DFT results

Task: estimate the r2SCAN+D3(BJ)-ATM result for Zr6Si2O15F (P1) (close pair) (remark: doubtful).
Answer: M_tot per cell 0.001 μ_B and pair interaction energy (negative = attractive) 0.053 eV

Task: estimate the vdW-DF-cx result for Zr on the Ti site in SrTiF₅ (C2/c) (sublattice concentration 1/4).
Answer: M_tot per cell 4 μ_B and maximum local spin moment 1.295 μ_B

Task: estimate the HLE16 result for a neutral Ti-on-Pt antisite defect in Ti₂Pt₂InSb (I4̄2d) (24-atom simulation cell).
Answer: M_tot per cell 6 μ_B and maximum local spin moment 2.095 μ_B

Q: What does r²SCAN give for Ni on the Ag site in NaAg₃S₂ (Fd3̄m) (sublattice concentration 1/12)?
A: The M_tot per cell is 1 μ_B and the maximum local spin moment is 0.873 μ_B.

Task: estimate the HSE result for a neutral vacant Se site (site 1 of 3) in Ag₂MnSbSe₄ (Pmn2₁) (32-atom simulation cell).
Answer: M_tot per cell 18.08 μ_B and maximum local spin moment 4.429 μ_B

Q: What does HSE12 give for Ni on the Pt site (site 2 of 2) in FePt₃ (P4/mmm) (sublattice concentration 1/24) (remark: doubtful)?
A: The M_tot per cell is 4.167 μ_B.

Task: estimate the EV93 result for Co on the Mg site in magnesium metasilicate ilmenite (sublattice concentration 1/8).
Answer: M_tot per cell 2.997 μ_B and maximum local spin moment 2.609 μ_B

Q: What does SOGGA give for Cu on the Ni site in Ni3Sn-type Ni₃In (sublattice concentration 1/18) (remark: doubtful)?
A: The M_tot per cell is 1.623 μ_B.

Task: estimate the optB88-vdW result for Bi on the Mg site in magnesium peroxide (Pa3̄) (sublattice concentration 1/16).
Answer: M_tot per cell 0.998 μ_B and maximum local spin moment 0.388 μ_B

Task: estimate the HSE result for a neutral vanadium-on-W antisite defect in W₂VSnS₈ (Imm2) (24-atom simulation cell).
Answer: M_tot per cell 3.272 μ_B and maximum local spin moment 1.444 μ_B

Q: What does MS-B86bl give for a neutral Al-on-Ge antisite defect in Fe₂AlGe (P4/mmm) (32-atom simulation cell) (remark: doubtful)?
A: The M_tot per cell is 2.711 μ_B.

Task: estimate the r2SCAN+rVV10 result for N on the O site (site 3 of 3) in NaCr₃O₈ (C2/m) (sublattice concentration 1/24).
Answer: M_tot per cell 8 μ_B and maximum local spin moment 2.357 μ_B

Q: What does GGA-PBEsol give for Pt on the Li site in Li₂Ba₂ZrS₅ (C2/m) (sublattice concentration 1/6)?
A: The M_tot per cell is 1 μ_B and the maximum local spin moment is 0.317 μ_B.

Task: estimate the GGA-PBEsol result for Cl substituting for S (4-fold site) in Ba2Cu3VS6 (C2/c) (1 in 12).
Answer: M_tot per cell 1 μ_B and maximum local spin moment 0.786 μ_B

Q: What does PBEsol+SOC give for Ti on the Sn site in SnSb₂Te₄ (R3̄m) (sublattice concentration 1/4) (remark: doubtful: the moment doesn't fit the electron count, so bands are partly filled on this k-mesh)?
A: The M_tot per cell is 1.624 μ_B, the maximum local spin moment is 1.076 μ_B and the magnitude of the largest atomic orbital magnetic moment is 0.150 μ_B.

Q: What does DFT-LDA give for As on the Se site (site 2 of 3) in Cs₂P₂MnSe₆ (P2₁/c) (8.33% As doping)?
A: The M_tot per cell is 9 μ_B and the maximum local spin moment is 4.661 μ_B.

Q: What does SOGGA give for a neutral Li-on-Mn antisite defect in lithium manganese(III) oxide (Fddd) (32-atom simulation cell)?
A: The M_tot per cell is 4.002 μ_B and the maximum local spin moment is 3.474 μ_B.

Task: estimate the EV93 result for Rh on the Bi site (site 2 of 2) in SrBi₂O₄ (C2/m) (sublattice concentration 1/8).
Answer: M_tot per cell 2 μ_B and maximum local spin moment 1.237 μ_B

Task: estimate the vdW-DF2 result for Zn on the In site in thortveitite-type indium disilicate (sublattice concentration 1/6).
Answer: M_tot per cell 0.953 μ_B and maximum local spin moment 0.153 μ_B

Q: What does GGA-PBEsol give for S on the I site in a sheet of Au₂BrI (sublattice concentration 1/9) (remark: doubtful)?
A: The M_tot per cell is 0.494 μ_B and the maximum local spin moment is 0.194 μ_B.

Task: estimate the BEEF-vdW result for Pd substituting for Ge in Fe3Ge (Pm-3m) (1 in 8) (remark: doubtful).
Answer: M_tot per cell 55.01 μ_B

Q: What does r²SCAN give for a neutral vacant Ga site in In₂GaSb₃ (Cm) (30-atom simulation cell) (remark: doubtful: the moment doesn't fit the electron count, so bands are partly filled on this k-mesh)?
A: The M_tot per cell is 0.548 μ_B and the maximum local spin moment is 0.060 μ_B.

Q: What does vdW-DF give for a neutral Pd vacancy in K2PdF3Cl (Amm2) (28-atom cell)?
A: The M_tot per cell is 2 μ_B and the maximum local spin moment is 0.646 μ_B.

Q: What does optB88-vdW give for Re on the As site (6-fold site) in arsenic triselenide (C2/m) (sublattice concentration 1/12)?
A: The M_tot per cell is 1.997 μ_B and the maximum local spin moment is 1.245 μ_B.

Q: What does DFT-LDA give for Li on the In site in rhombohedral indium oxide (25% Li doping)?
A: The M_tot per cell is 2 μ_B and the maximum local spin moment is 0.343 μ_B.

Task: estimate the PBEsol+U result for Sn on the As site in Ba₂MnAs₂O₈ (P1̄) (sublattice concentration 1/4).
Answer: M_tot per cell 9 μ_B and maximum local spin moment 4.583 μ_B

Task: estimate the DFT-LDA result for C substituting for N (site 4 of 6) in AlB2N3 (Pm) (1 in 36).
Answer: M_tot per cell 1 μ_B and maximum local spin moment 0.493 μ_B

Q: What does HSE12s give for a neutral Ta-on-vanadium antisite defect (site 2 of 2) in TaWV₂S₈ (Pmm2) (24-atom simulation cell)?
A: The M_tot per cell is 5.833 μ_B and the maximum local spin moment is 1.665 μ_B.

Q: What does GGA-PBEsol give for Hg substituting for Na (6-fold site) in Na2ZnGe2S6 (Cc) (1 in 8)?
A: The M_tot per cell is 0.986 μ_B and the maximum local spin moment is 0.269 μ_B.

Q: What does r²SCAN give for Te on the I site in Zn₂NI (Pnma) (sublattice concentration 1/8)?
A: The M_tot per cell is 1 μ_B and the maximum local spin moment is 0.417 μ_B.

Q: What does r²SCAN give for Hg on the Sc site (site 1 of 4) in Sc₄HfTiO₁₀ (Cm) (sublattice concentration 1/12)?
A: The M_tot per cell is 1 μ_B and the maximum local spin moment is 0.296 μ_B.

Q: What does r2SCAN+rVV10 give for Mn on the Si site (site 3 of 3) in 6H-silicon carbide (sublattice concentration 1/24)?
A: The M_tot per cell is 3 μ_B and the maximum local spin moment is 2.841 μ_B.